Simulation summary

formula  case  theory  remark  formation energy at the electrode's Fermi level (against graphite) [eV]
interstitial C atom in a stack of amorphous HfO2 and amorphous SiO2 contacted on both sides by TiN(001) electrodes, with 1.7 additional O atoms per square nanometre  in the electrode's outer plane at interface 1 (with the amorphous HfO2), 8.6×10¹³ per cm²  DFT (r2SCAN)  one site in one model; includes a wider rearrangement of the stack; not checked against measurements  1.41